First-principles data

## Mg6RhPt5 (Cmmm)
r2SCAN results
elastic stiffness C44: 89.4 GPa
elastic stiffness C55: 89.5 GPa
elastic stiffness C66: 62.7 GPa

## HfMn₂Ge₄O₁₂ (P4/nbm)
r2SCAN+U results
electron effective mass m*: 0.39 mₑ

## CuPdTi₄ (Cmmm)
r2SCAN results
NN Ti–Cu separation: 2.73 Å
NN Ti–Pd separation: 2.73 Å

## ZnTiB₂O₆ (P2₁/c)
r2SCAN results
principal EFG component Vzz at the Zn site: 3.18 ×10²¹ V/m²
ηQ(Zn): 0.94
absolute value of the nuclear quadrupole coupling constant of zinc: 9.37 MHz
highest NQR transition frequency for Zn: 2.50 MHz
principal EFG component Vzz at the Ti site: 2.83 ×10²¹ V/m²
ηQ(Ti): 0.98

## LaMn7O12 (C2/m)
HSE06 results
effective mass of holes mh along the highest-mass direction: 3.5 mₑ
mh* (DOS): 1.4 mₑ
Nv at room temperature: 4.4e+19 per cm³

## Ga₂Zn₅Mn₄ (P2/m)
r2SCAN results
electron occupation of the 4p subshell per gallium atom: 2.9
Ga 4p-band center vs. EF (occupied states): -4.13 eV

## Sn₃Au₄Sr₂Sb (P4̄m2)
r2SCAN results
strontium 4d density of states at the Fermi energy per eV per strontium atom: 0.34
gold 5d density of states at the Fermi energy per eV per gold atom: 0.10
tin 5s density of states at the Fermi energy per eV per tin atom: 0.056
tin 5p density of states at the Fermi energy per eV per tin atom: 0.51
antimony 5s density of states at the Fermi energy per eV per antimony atom: 0.077
antimony 5p density of states at the Fermi energy per eV per antimony atom: 0.41

## BaSbO2Cl (Cmcm)
r2SCAN results
average Bader charge of Ba: 1.62 e
average Bader charge of Sb: 1.87 e
average Bader charge of O: -1.33 e
average Bader charge of Cl: -0.83 e

## PdIrLa₂ (P2₁/m)
r2SCAN results
Drude plasma energy ħΩ_p: 4.14 eV
Fermi velocity vF (rms): 5.53 ×10⁵ m/s
resistivity–mean free path product (ρλ): 16.5 ×10⁻¹⁶ Ω m²
lowest free-carrier plasma energy: 3.68 eV
max. plasma freq.: 4.40 eV
figure of merit ρλ along the optimal transport axis: 14.7 ×10⁻¹⁶ Ω m²

## Mg2FeTa2O8 (C2/c)
r2SCAN+U results
formation energy: -2.93 eV per atom

## NpTlNaTe₃ (P2₁/m)
r2SCAN+rVV10 results
magnetic moment per atom: 0.00 μB per atom

## Au₃Ca₈As₂ (Cmmm)
r2SCAN results
average Bader charge of Ca: 1.34 e
average Bader charge of Au: -2.10 e
average Bader charge of As: -2.23 e

## RhNi₂MgC (P4/mmm)
r2SCAN results
Im ε_inter at ħω = 0.5 eV: 27
Im ε_inter at ħω = 0.75 eV: 28
Im ε_inter at ħω = 1 eV: 40
Im ε_inter at ħω = 1.25 eV: 32
Im ε_inter at ħω = 1.5 eV: 23
Im ε_inter at ħω = 2 eV: 17

## AlPdRhZr (F4̄3m)
r2SCAN results
L* value: 68
redness (a*): 3
b* (CIELAB color): -4
chroma (C*ab): 5

## In₁₂Pt₇Ba₂ (P6̄)
r2SCAN results
electron occupation of the 5p subshell per indium atom: 2.1
In 5p-band center vs. EF (occupied states): -3.64 eV

## CaNi3Zn2 (P6/mmm)
r2SCAN results
R(450 nm): 43 %
R(550 nm): 58 %
R(633 nm): 65 %
R(650 nm): 65 %